Task: estimate the one-shot HSE06 on r2SCAN+rVV10 orbitals and geometries result for a freestanding ZrO2 membrane with (100) faces and 4 cation layers, derived from the antipolar orthorhombic Pbca polymorph (indexed on a 10.1 × 5.3 × 5.1 Å cell, bare) (remark: not checked against measurements; the k-mesh can miss a band edge).
Answer: ionisation energy (mean of both faces) 8.14 eV, electron affinity (mean of both faces) 2.87 eV and theoretical band gap (counting any surface states) 5.27 eV